Computed values

1. orthorhombic TaWGe4 (space group Cmmm, No. 65): DFT-PBEsol N(E) within ~0.2 eV of EF 0.280 states/eV per atom
2. (11-20)-oriented rhombohedral PbSnSSe surface (space group R3m, No. 160), film thickness 8.5 Å: HSE03 electron affinity χ 3.42 eV